DFT results

AlN [#160] by PET-OMat-S+D3(BJ) (machine-learned potential) => ΔE relative to the WZ phase 13.56 meV per atom
zinc-blende MgSe [F-43m] by r²SCAN => ΔE relative to the WZ phase 5.31 meV per atom
LaN [#194] by RPA@r²SCAN => ΔE relative to the WZ phase 273.7 meV per atom
GaN [#136] by vdW-DF3-opt2 => ΔE relative to the WZ phase 59.55 meV per atom